Calculated properties

With HSE06, we obtain for the Lu–Sn complex (LuHf–SnHf) in baddeleyite-type HfO$_2$ (charge +1, spin 1, about C1 symmetry, nucleus: Hf with 7 O at 2.01 to 2.34 Å, 3.77 Å from the atom with the most spin) (remark: the isotropic part lacks core polarization) a principal component of A(¹⁷⁷Hf) with the smallest absolute value of -11.9 MHz, a principal component of A(¹⁷⁷Hf) with the second-largest magnitude of -13.3 MHz and a principal component of A(¹⁷⁷Hf) with the largest absolute value of -13.9 MHz.